At the HISS level, a Si dangling bond (backed by two O and one Si) with added O near the interface of SiO2 on Si(110) (1.4 Å into the amorphous SiO2 from interface 1) (remark: one site in one model; shallow levels aren't counted; a lower structure may be missing; the passivant also bonds to other atoms) shows a charge state stable for all Fermi levels in the Si band gap of -1 e.